Computed values

| Formula | Symmetry | Method | Hole effective mass (harmonic mean over directions) [m₀] |
|---|---|---|---|
| Ca2Sn3PbTe6 | C2 | optB88-vdW | 0.123 |